Computed values

At the PBEsol level, orthorhombic HfNiGe2 [Pmn21] (uniaxial [001] strain of -1.2%) shows a near-Fermi-level density of states (DOS, window half-width ≈ 0.2 eV) of 0.377 states/eV per atom, an E_strained − E_unstrained of 1.595 meV atom⁻¹ and a uniaxial stress (+ tensile, − compressive) of -2.393 GPa.
At the PBEsol level, rhombohedral Ga2PSb [R3m] (at the lattice parameters of Ga2PAs) (remark: doubtful) shows a near-Fermi-level density of states (DOS, window half-width ≈ 0.2 eV) of 0.025 states/eV per atom.
According to r²SCAN, tetragonal NaZn2Ge2 [I4/mmm] (at the lattice parameters of SrZn2Ge2) has a near-Fermi-level density of states (DOS, window half-width ≈ 0.2 eV) of 0.226 states/eV per atom.
At the revPBE level, Cu2HfVO4 [P4/mmm] shows a near-Fermi-level density of states (DOS, window half-width ≈ 0.2 eV) of 0.323 states/eV per atom, an electron spin polarization in an energy window around EF of 29.55 % and a largest on-site spin moment of 2.074 Bohr magnetons.
According to PBEsol, monoclinic Au2InSb [P21/m] (at the lattice parameters of Ni2InSb) (remark: doubtful) has a near-Fermi-level density of states (DOS, window half-width ≈ 0.2 eV) of 0.359 states/eV per atom.
According to r²SCAN, trigonal CaAl2Si2 [P-3m1] (+3% biaxial (0001) strain at constant perpendicular cell length) has a near-Fermi-level density of states (DOS, window half-width ≈ 0.2 eV) of 0.108 states/eV per atom, an E_strained − E_unstrained of 20.95 meV atom⁻¹ and an average in-plane stress (tensile positive) of 4.964 GPa.
At the r²SCAN level, Pt2AgZn [Pmmm] (+1% biaxial strain in the (100) plane) shows a near-Fermi-level density of states (DOS, window half-width ≈ 0.2 eV) of 0.325 states/eV per atom, a mean Fermi speed of 8.477 10⁵ m/s, an E_strained − E_unstrained of 2.291 meV atom⁻¹ and an average in-plane stress (tensile positive) of 2.384 GPa.
According to PBEsol, tetragonal ZrNi [P4/mmm] (pressurized to 7.5 GPa) has a near-Fermi-level density of states (DOS, window half-width ≈ 0.2 eV) of 1.092 states/eV per atom, a mean Fermi speed of 4.578 10⁵ m/s and a relative enthalpy ΔH vs. the P4/nmm polymorph of -98.09 meV atom⁻¹.
At the revTPSS level, rhombohedral Hf3RuN4 [R-3m] shows a near-Fermi-level density of states (DOS, window half-width ≈ 0.2 eV) of 0.233 states/eV per atom.
According to PBE, hexagonal Pt2Al3 [P63/mmc] has a near-Fermi-level density of states (DOS, window half-width ≈ 0.2 eV) of 0.440 states/eV per atom.
According to rVV10, orthorhombic titanium(III) oxide chloride [Pmmn] (-1.5% (001) biaxial strain) has a near-Fermi-level density of states (DOS, window half-width ≈ 0.2 eV) of 0.565 states/eV per atom and an average in-plane stress (tensile positive) of -2.639 GPa.
According to SCAN, B2 ruthenium monoaluminide [Pm-3m] (at the lattice parameters of RuGa) has a near-Fermi-level density of states (DOS, window half-width ≈ 0.2 eV) of 0.758 states/eV per atom and a mean Fermi speed of 5.808 10⁵ m/s.